Computed values

## Sr₂NiNbO₆ [I4/m, No. 87]
r2SCAN, from the optical spectrum results
intraband plasma frequency: 1.78 eV

## Sc₃AlSi₂ [Immm, No. 71]
r2SCAN, from the optical spectrum results
intraband plasma frequency: 3.26 eV

## 211 MAX phase Cr₂AlC
r2SCAN, from the optical spectrum results
intraband plasma frequency: 2.78 eV

## Sc₅AsSe₅ [C2/m, No. 12]
r2SCAN, from the optical spectrum results
intraband plasma frequency: 3.46 eV

## Fe2MnAl [I4/mmm]
r2SCAN, from the optical spectrum results
intraband plasma frequency: 2.37 eV

## ZrSi2-type HfGe₂
r2SCAN+rVV10, from the optical spectrum results
intraband plasma frequency: 3.89 eV

## La₅Sn₂Bi₂ [Cmce, No. 64]
r2SCAN, from the optical spectrum results
intraband plasma frequency: 1.51 eV

## PaPt₂Al [Fm3̄m, No. 225]
r2SCAN, from the optical spectrum results
intraband plasma frequency: 4.81 eV